First-principles data

Formula	Space group	Functional	Result
cubic KBaSb	No. 216	SOGGA	lowest zone-center optical phonon frequency (negative if imaginary) 94.10 cm⁻¹; birefringence Δn (n$_{e}$ − n$_{o}$) 0.000
triclinic Na$_{2}$Ba$_{2}$UO$_{2}$S$_{4}$	No. 2	r²SCAN	lowest zone-center optical phonon frequency (negative if imaginary) 64.54 cm⁻¹; direction-averaged optical dielectric constant 4.710; polarization-averaged long-wavelength refractive index 2.170